Calculated properties

r²SCAN predicts that Hf<sub>2</sub>Zr<sub>2</sub>PtCu [#6] has a volume of 19.3 Å³ per atom.
r²SCAN predicts that Ag<sub>Cu</sub> in WPd<sub>3</sub>Cu<sub>2</sub> [#123] (1 of 8 replaced) has a lattice constant a of 2.766 Å, a lattice constant c of 11.06 Å, a mean distance from the doped site to its 12 nearest neighbours of 2.730 Å and a change in volume per atom of 1.843 %.
HSE06 predicts that the (11-20) surface of ordered Zr<sub>0.5</sub>Ti<sub>0.5</sub>As [#164] (3.7 Å slab) (remark: doubtful: it includes the strain energy of another functional's geometry) has a surface energy of 1.07 J/m².
HSE06 predicts that the (11-20) surface of Cd<sub>2</sub>Zn<sub>2</sub>Se<sub>3</sub>Te [#160] (10.5 Å slab) has a surface energy of 0.28 J/m².
HISS gives LaScPtNiZn4 [Amm2] a volume of 18.1 Å³ per atom.
GGA-PBEsol gives Pt<sub>2</sub>Ni<sub>4</sub>Al<sub>5</sub>Ga [#107] (distant dopant pair) a density of states within about 0.4 eV of the Fermi level of 0.409 states/eV per atom and an interaction energy of the pair (negative for attraction) of 0.175 eV.
r²SCAN gives Ru<sub>In</sub> in B2 RhIn (1 of 16 replaced) (remark: doubtful) a substitution energy of 2.01 eV.
HSE06 predicts that Zn<sub>Ga</sub> (site 1 of 2) in Ga<sub>2</sub>AlAs<sub>3</sub> [#20] (1 of 8 replaced) has a theoretical widest gap near the Fermi level of 1.672 eV and a theoretical gap between filled and empty levels of 0.000 eV.
GGA-PBEsol predicts that MnPt<sub>6</sub>Zn<sub>5</sub> [#65] (remark: not the ground state) has a net moment of 0.35 μB per atom.
r2SCAN+SOC predicts that neutral Au<sub>Pd</sub> in Pd<sub>6</sub>AuIn<sub>8</sub> [#148] (pure-element reservoirs, 30-atom supercell) (remark: doubtful: it includes the strain energy of another functional's geometry) has a defect formation energy of 0.54 eV.
LDA predicts that a 2D sheet of Sn<sub>3</sub>CuO<sub>4</sub> [#38] (2L) has a cleavage energy of 0.43 J/m².
r2SCAN+D3(BJ)+SOC gives Sn<sub>2</sub>PtS<sub>6</sub> [#12] an energy of formation of -0.59 eV per atom.